Calculated properties

Task: estimate the optB88-vdW//rev-vdW-DF2 result for the reaction Zr(MeCp)* + H* → Zr* + MeCpH* on Al-terminated D023-ZrAl3(110) (MeCpH: 1-methylcyclopentadiene) (remark: this method puts whole depositions too far uphill).
Answer: ΔE of reaction with adsorbates at infinite separation 2.23 eV

Q: What does optB88-vdW//rev-vdW-DF2 give for Al(N(CH3)3) adsorbed on Al/Cu-terminated η2-CuAl(001) (axes b < c < a) (remark: the same calculation in rev-vdW-DF2 missed its lab check)?
A: The formation energy ΔEf with respect to solid aluminum and gaseous CH4, NH3 and H2 is 1.49 eV.

Task: estimate the r2SCAN+rVV10 result for an unsupported 6-cation-layer (001) slab cleaved from ferroelectric o-HfO2 (Pca21) (polar axis along c, uptake of 1 H2O per face per 26 Å² cell, face polarity as cut) (remark: not checked against measurements; the film left that phase as it relaxed, and what it became depends on the search).
Answer: Δd_1,2/d_bulk (cation layers counted from the positive-polarization face) 3.7 %, Δd_2,3/d_bulk (cation layers counted from the positive-polarization face) 4.2 %, Δd_3,4/d_bulk (cation layers counted from the positive-polarization face) 4.1 %, Δd_4,5/d_bulk (cation layers counted from the positive-polarization face) 4.2 % and Δd_5,6/d_bulk (cation layers counted from the positive-polarization face) 2.9 %

Task: estimate the DFT (r2SCAN) result for substitutional Ge on the As site at the As-core 30° Shockley partial in cubic GaAs (gallium arsenide) in F-43m, No. 216 (Burgers vector 1/6⟨112⟩, line along ⟨110⟩, glide plane (111), core structure: glide set, with its core atoms paired along the line, one defect per 16.0 Å of line).
Answer: shortest bond length of Ge at the dislocation core in the -1 charge state 2.38 Å, net atomic charge of Ge at the dislocation core from Löwdin population analysis, charge state -1 -0.04 e, distance of the lowest-energy site from the dislocation core centre, charge state -1 1.0 Å and percentage excess in Voronoi volume, in the pristine core, at its preferred site in charge state -1 5.3 %

Task: estimate the HSE06 on r2SCAN geometries result for an O atom (bonded to 3 Ga; 3.90 Å from the defect) at interstitial H (charge +1; as a hydroxyl; nearest metals Ga at 2.4 Å, Zn at 2.7 Å, In at 2.7 Å, Ga at 2.8 Å and In at 3.2 Å) in amorphous In-Ga-Zn oxide (In:Ga:Zn = 3:2:1) (remark: such values missed their lab check; a learned potential made the glass).
Answer: C_Q(¹⁷O) 5.16 MHz

Task: estimate the PBEsol + Kubo-Greenwood result for randomly distributed Re_Mo substitutional defects in cubic Mo in Im-3m, No. 229 (N_defects/N_sites = 25.0/100, static ions, directional average) (remark: spin-orbit coupling, which is left out, would probably raise it).
Answer: ρ0 5.3 μΩ cm and residual electrical resistivity normalized by defect concentration 0.21 μΩ cm per % of sites

Task: estimate the DFT (PBEsol) result for the band of the antisymmetric C-H stretch of CH3 bonded to N (the 3rd highest in wavenumber of 3 such; 6 modes per cell) at the reacting site after the step Si-H* + Hf(NMe2)4 → Si-Hf(NMe2)3* + HNMe2 on H-terminated 4H-SiC(0001) (one H per surface Si atom) (1.0 nm² surface cell) (remark: not checked against measurements; the product may have lower forms; rough, from few k-points).
Answer: IIR per cell (in-plane, x + y) 55 km/mol

Q: What does RPBE give for a single Ta adatom at an A step (with a square microfacet) of Pd(111) (remark: the same calculation in r2SCAN+rVV10 missed its lab check on barriers; the adatom is metastable, as it's lower once it enters or rearranges the surface; the slab's magnetism may be an artefact)?
A: The upper-terrace surface diffusion activation energy, hop mechanism is 0.167 eV, the barrier to adatom hopping along the ascending step edge, on the lower terrace side is 0.829 eV, the step-edge crossing barrier for a downward hop, referenced to the adatom at the upper edge is 1.751 eV, the Schwoebel barrier for hopping over the step edge (descent saddle less terrace saddle) is 1.584 eV, the energy barrier for an adatom at the upper step edge to descend by exchange with a step-edge atom is 0.319 eV and the Ehrlich–Schwoebel barrier for exchange (step-descent saddle energy minus terrace saddle energy) is 0.152 eV.

Q: What does TASK give for an N dangling bond (backed by two Si) near the interface of Si3N4 on the polar faces of Al0.25Ga0.75N (interface 2 between Al0.25Ga0.75N (N face, (000-1)) and amorphous Si3N4, 4.6 Å into the Si3N4) (remark: one site in one model; the same calculation in HSE06 missed its lab check)?
A: The thermodynamic charge transition level ε(0/-1) referenced to the Al0.25Ga0.75N valence band maximum is 1.09 eV.

Task: estimate the DD-RSH-CAM + a hydrogenic model with r2SCAN's band mass result for the point defect Sc_Cd in CdTe (cadmium telluride) (remark: spin-orbit coupling matters here, and is left out; less sure for a partly filled d or f shell; this method missed its lab check).
Answer: (+/0) CTL above the VBM 1.95 eV and donor ionization energy (+/0) 0.01 eV

Task: estimate the optB88-vdW//rev-vdW-DF2 result for CH3CH2I(ads) → C2H5(ads) + I(ads) on Ru(0001) at a Cl precoverage of 5.9 nm⁻² (supercell area of 1.02 nm²) (remark: not checked against measurements).
Answer: ΔE of reaction with adsorbates at infinite separation -0.92 eV

Task: estimate the harmonic transition-state theory on rev-vdW-DF2 result for SiH3Cl* dissociation into SiH2Cl* and H* on the Si-terminated (112) surface of tetragonal MoSi2 with 19.4 preadsorbed Mo atoms per nm² (supercell area of 1.24 nm²) (remark: this method missed its lab check on clean surfaces' barriers; an adsorbed state may be short-lived; it may split as it lands; the path may rise further; only an estimate, as no saddle converged).
Answer: log₁₀ of the forward rate constant kf (s⁻¹) at 200 °C 10.2, log₁₀ of the forward rate constant kf (s⁻¹) at 300 °C 10.6 and log₁₀ of the forward rate constant kf (s⁻¹) at 400 °C 10.9

Q: What does DFT (r2SCAN) give for an O atom (bonded to 3 In and 1 Zn; 2.83 Å from the defect) at an O vacancy (charge +2; the missing O was bonded to 2 In and 2 Zn; nearest metals Zn at 2.3 Å, In at 2.3 Å, In at 2.3 Å, Zn at 2.8 Å and Zn at 3.2 Å) in amorphous indium gallium zinc oxide with an atomic ratio of In:Ga:Zn = 1:1:2 (remark: such values missed their lab check; a learned potential made the glass)?
A: The C_Q(¹⁷O) is 1.95 MHz and the EFG asymmetry parameter η is 0.48.

Q: What does DFT (r2SCAN) give for Sb at the Σ13 symmetric tilt grain boundary of fcc Cu with boundary plane (320) and tilt axis [001] (replacing Cu at the most open boundary site, coverage of one solute atom per 0.69 nm²) (remark: this method missed its lab check)?
A: The dopant or impurity segregation energy, bulk Cu substitutional site as zero (negative if trapped) is -1.00 eV.

Task: estimate the DFT (r2SCAN) result for the 15 O atoms (those within 4 Å of the defect) at an O vacancy holding one H (charge +1; as H on metal; the missing O was bonded to 3 In; nearest metals In at 2.1 Å, In at 2.3 Å, In at 2.5 Å, Zn at 3.4 Å and In at 3.5 Å) in amorphous In-Ga-Zn oxide (In:Ga:Zn = 5:1:6) (remark: not checked against measurements; a learned potential made the glass; without the cell's charged background, about 0.2 eV higher per unit of positive charge).
Answer: mean O 1s binding energy shift in the initial-state approximation, relative to the same atoms without the defect 0.13 eV

Q: What does HSE06+D3(BJ)//r2SCAN+rVV10 give for the Ru_n cluster (n = 6) on silylated α-cristobalite SiO2(101) (OSiMe3 coverage 2.4 nm⁻², OH coverage 2.4 nm⁻²) (lowest-energy structure found, unreacted with the surface) (remark: the same calculation in r2SCAN+rVV10 missed its lab check; may include a change of the surface itself; an atom lies within the surface; rests on an intact structure that is metastable against reacting with the surface; the program warned about an electronic state)?
A: The average adatom–adatom binding energy per atom of the cluster, isolated-adatom reference (positive = attractive) is 2.21 eV and the energy required to break up into separate 4- and 2-atom clusters on the surface is 4.20 eV.

Task: estimate the DFT (r2SCAN) result for vacancy-assisted germanium migration in cubic intermetallic AuAl2 in Fm-3m, No. 225 (substituting for Al, as a complex with a vacant Al site) (remark: not checked against measurements).
Answer: solute–vacancy binding energy (positive = attractive) 0.26 eV

Task: estimate the ωB97M-V/SMD//B3LYP-D4 result for the second intermediate in the aqueous cleavage of the Hf-O bond of Hf(OSiH3)2(OH)-OSiH3 (a cluster model of a silicate of Hf) by HF (3 further explicit waters, etchant at 1 mol/L, a path on which the metal first binds the new group; at this point: with the bond whole and a new group other than water on the metal).
Answer: Hf–O(leaving group) Wiberg bond index 0.30, IAO atomic charge at the Hf centre 1.72 e, leaving O atom charge (IAO) -0.85 e and WBI(Hf–F, new bond) 0.62

Q: What does optB86b-vdW on r2SCAN geometries give for vacancy-assisted tantalum migration in cubic intermetallic ScAl in Pm-3m, No. 221 (substituting for Al, as a complex with a vacant Al site) (remark: the same calculation in r2SCAN missed its lab check; the whole cell distorts, so it may depend on the cell's size; an upper bound)?
A: The activation energy of diffusion at a fixed vacancy concentration is 2.82 eV.

Task: estimate the r2SCAN+rVV10 result for Hf0.5Zr0.5O2 (polar orthorhombic, No. 29) doped with Al and P on 3.12% and 3.12% of the cation sites respectively (zero external stress, one special quasi-random Hf15Zr15AlPO64 cell, domain-wall-free switching with interchange of the spacer and polar layers) (remark: the band's highest image may be no saddle; another path to the same state is lower).
Answer: VTS per cation 36.15 Å^3 and theoretical bandgap energy (at the transition state) 4.56 eV

Task: estimate the DFT (r2SCAN) result for diffusion of the interstitial C along the coincidence interface of Si-terminated CoSi2(111) with N-terminated WC-type TaN(0001) (coincidence-site match of 7:12 surface cells, θ = 10.9°, TaN strain -2.2%, -2.2%) (remark: this method missed its lab check; an idealized interface; the defect's lowest form includes an antisite, and might come apart; some host atoms leave their sites in the lowest form; a lower structure may exist; the clean interface may be only metastable).
Answer: minimum migration barrier over directions, relative to the bulk value 1.71 eV and migration barrier in the easiest direction minus the bulk's, plus the segregation energy -0.74 eV

Task: estimate the HSE06 on r2SCAN geometries result for an O atom (bonded to 1 In, 1 Ga and 2 Zn; 2.80 Å from the defect) at an O vacancy (charge +2; the missing O was bonded to 2 Ga and 1 Zn; nearest metals Ga at 1.4 Å, Zn at 2.2 Å, Ga at 2.5 Å, Zn at 2.7 Å and Zn at 2.8 Å) in amorphous indium gallium zinc oxide with an atomic ratio of In:Ga:Zn = 2:1:3 (remark: such values missed their lab check; a learned potential made the glass; includes a lasting rearrangement of the glass).
Answer: C_Q(¹⁷O) -3.39 MHz

Task: estimate the optB86b-vdW on r2SCAN geometries result for Rh impurity in hexagonal Hf in P6_3/mmc, No. 194 (remark: the same calculation in r2SCAN missed its lab check on differences between solutes).
Answer: equilibrium activation enthalpy of vacancy-assisted diffusion, with its most stable site as the zero of energy 2.94 eV

Task: estimate the optB86b-vdW on r2SCAN geometries result for Ag impurity in orthorhombic RhSi (rhodium silicide) in Pnma, No. 62 (rich limits from the elemental reference phases or the onset of spontaneous vacancy formation, neglecting secondary compound phases) (remark: not checked against measurements).
Answer: Rh-rich equilibrium activation enthalpy of interstitial diffusion, with its most stable site as the zero of energy 2.94 eV and Si-rich equilibrium activation enthalpy of interstitial diffusion, with its most stable site as the zero of energy 4.08 eV